Formula  Symmetry  Case  Method  Average surface energy [J/m2]  Mean tensile surface stress averaged over in-plane directions [N/m]
ordered Zr₁.₅Ti₀.₅Bi(011) slab  #71  Bi-terminated, with Ti beneath and, on the other side, Zr-terminated, with Zr and Zr beneath  r2SCAN  1.47  1.7